Simulation summary

Compound; Space group; Case; Functional; Result
As1 La2 Te1; R3m; P replacing Te, 1-in-13 replacement; DFT (PBEsol); substitution energy E_sub 0.96 eV
Co1 Cu6 Ni1; R3m; -; DFT (PBEsol); ΔH_f 0.03 eV per atom